{"compound": "Si5PC2", "space_group": "Cm", "system": "close pair", "method": "PBE", "minimum distance between the two phosphorus atoms [Å]": 2.308}